Formula & Space group & System & Method & Remark & Result \\
\hline
Li$_{3}$NbS$_{3}$Te & R3m & biaxially strained by +2% in the (0001) plane & PET-OMat-S (machine-learned potential) & - & mean atomic volume 30.3 Å^3/atom \\
Nb3CrC4 & Pm-3m & - & r²SCAN+SOC & - & magnetic moment 0.29 Bohr magnetons per atom \\
Ir$_{5}$Co & P4/mmm & - & DFT (PBEsol) & - & calculated density 20.98 g/cm3; average nearest-neighbor distance 2.633 Å; a 2.690 Å; c-axis lattice parameter 11.15 Å; mean bond length between the Ir site and its 12 nearest neighbours 2.682 Å \\
Ga$_{4}$BP$_{5}$ & R3m & - & r2SCAN meta-GGA & - & a 3.737 Å; c-axis lattice parameter 46.00 Å; calculated density 3.980 g/cm3; average nearest-neighbor distance 2.238 Å \\
InMgBi & F-43m & at 3 GPa & HSE03 & without LO-TO splitting & top zone-centre optical mode 156 cm^-1 \\
Ba3MgO & Pm-3m & - & PET-OMAD-S (machine-learned potential) & - & mean atomic volume 33.4 Å^3/atom \\
Ba3In2O6 & I4/mmm & - & rSCAN & - & computed lowest direct bandgap 1.927 eV \\
GaAl$_{3}$PAs$_{3}$ & Cm & keeping the GaAl$_{3}$PSb$_{3}$ lattice & PET-OMat-S (machine-learned potential) & without LO-TO splitting & top zone-centre optical mode 318 cm^-1 \\